Computed values

Crystal	Space group	System	Functional	Remark	Result
amorphous In-Ga-Zn oxide (In:Ga:Zn = 3:2:1)	-	O atom (bonded to 2 In and 1 Ga; 2.59 Å from the defect) at an O vacancy holding one H (charge +1; as H on metal; the missing O was bonded to 1 In, 2 Ga and 1 Zn; nearest metals Ga at 1.9 Å, In at 2.4 Å, Zn at 2.5 Å, Ga at 2.6 Å and Ga at 3.5 Å)	LAK on r2SCAN geometries	such values missed their lab check; a learned potential made the glass; the sign means little, as η is near 1	¹⁷O C_Q 5.06 MHz
α-quartz SiO2	P3221	Ga on Si's site next to interstitial K, charge +1, spin 1/2, about C1 symmetry, nucleus: O with 1 Si at 1.62 Å, 1 Ga at 1.81 Å and 1 K at 2.77 Å, 2.47 Å from the atom with the most spin	HSE06	HSE06, which gave the structure, may spread the hole too far; the sign means little, as η is near 1	oxygen-17 quadrupole coupling constant (QCC) 4.56 MHz; η_EFG 0.95
rhombohedral GeTe	R3m	polar rhombohedral structure, in uniaxial strain normal to (0001), lateral lattice held	r²SCAN	-	true stress in tension at 15% strain 1.70 GPa; true stress in tension at 18% strain 1.71 GPa; true stress in tension at 21% strain 1.69 GPa; true stress in tension at 24% strain 1.63 GPa
aqueous cleavage of the Si-O bond of Si(OH)2-O in the ring Si(OH)2O(SiH2O)3 (a cluster model of SiO2) by OH⁻ with N(CH3)4⁺	-	with 3 extra water molecules treated explicitly, 1 mol L⁻¹ preassembled etchant, via an associative pathway	LC-ωPBE-D3(BJ)/SMD//B3LYP-D4	this method missed its lab check	Gibbs free energy of the reactant complex relative to the separated reactants at 25 °C -19.0 kJ mol⁻¹; ΔG at 25 °C from the separated reactants to the first transition state (Si–O bond formation with hydrogen transfer) 38.1 kJ mol⁻¹; free energy ΔG of the reaction intermediate referenced to infinitely separated reactants (adduct, 25 °C) -3.2 kJ mol⁻¹; Gibbs free energy of TS2 (Si–O bond cleavage) relative to the separated reactants at 25 °C 25.2 kJ mol⁻¹; Gibbs free energy of the product complex relative to the separated reactants at 25 °C -21.7 kJ mol⁻¹
a free-standing (011) film of 8 cation layers cut from polar orthorhombic (Pca21) HfO2	-	polar axis c, with 4 H2O taken up on each face and 1 × (H⁺ taken off on the positive face and H⁺ added on the negative face) per 37 Å² cell	r2SCAN+rVV10	not checked against measurements; some molecules are loosely bound and turn easily; sensitive to the arrangement of H; the k-mesh can miss a band edge	electron affinity (EA) based on the bulk conduction band edge, on the face with negative polarisation charge 1.30 eV
antipolar Pbca phase of HfO2 with 12.5% of the cations replaced by Al, another 6.25% by Si and 3.12% of the O atoms removed for charge compensation	-	fully relaxed, single Hf26Al4Si2O62 SQS	r2SCAN+rVV10	-	average Bader charge of Al 2.60 e; average Bader charge of Hf 2.72 e; average Bader charge of Si 3.30 e; average Bader charge of O -1.42 e
cubic Y2O3	Ia-3	Ca on Y's site next to a vacancy of O, charge 0, spin 1/2, on the Y site with 6 O at a mean 2.28 Å, about C1 symmetry	PBEsol on HSE06 geometries	-	total calcium spin population 0.14 electrons; total oxygen spin population 0.27 electrons; total yttrium spin population 0.60 electrons
Al(CH3)2Cl* → Al(CH3)2* + Cl* on the Al-terminated D0₂₃ ZrAl3(110) surface	-	-	optB88-vdW//rev-vdW-DF2	this method puts whole depositions too far uphill	reaction energy with each species adsorbed separately 0.05 eV
amorphous In-Ga-Zn oxide (In:Ga:Zn = 1:2:1)	-	O atom (bonded to 1 In and 2 Ga; 2.89 Å from the defect) at an O vacancy holding one H (charge -1; as H on metal; the missing O was bonded to 2 In and 1 Ga; nearest metals Zn at 1.6 Å, Ga at 1.7 Å, In at 2.3 Å, In at 2.5 Å and In at 3.7 Å)	r²SCAN	not checked against measurements; a learned potential made the glass; metals trap two of the electrons, and in HSE06 such forms are almost never as stable as charge +1; without the cell's charged background, about 0.2 eV higher per unit of positive charge; with the core hole its sign may differ	initial-state oxygen 1s core-electron binding energy minus its mean value in the film without defects -0.22 eV; initial-state O 1s core-level binding energy shift relative to the same atom in the defect-free structure -0.01 eV
SiH3N(CH3)2 adsorbed on Si-terminated PtSi(011) (axes b < a < c) precovered with 3.8 CH2CHCH2 per nm²	-	simulation cell of 1.58 nm² in the surface plane	RPBE//rev-vdW-DF2	the same calculation in rev-vdW-DF2 missed its lab check on clean surfaces	surface binding energy of the adsorbate, Eb (negative if bound) 0.26 eV
gaseous Mo(CO)5(py)	-	name: pentacarbonyl(pyridine)molybdenum	ωB97X-D3(BJ)	-	largest ∠C–Mo–N 180 degrees
4H-SiC	P6_3mc	V_{C}–Ti_{Si} center, ground-state configuration in each charge state	r²SCAN	the spin is unsure; not checked against measurements	trap level Et − Ev (0/+1) 0.99 eV; rate of change with pressure of ET − EV for the (+1/0) level -3 meV/GPa; d[EC − ε(+1/0)]/dP 6 meV/GPa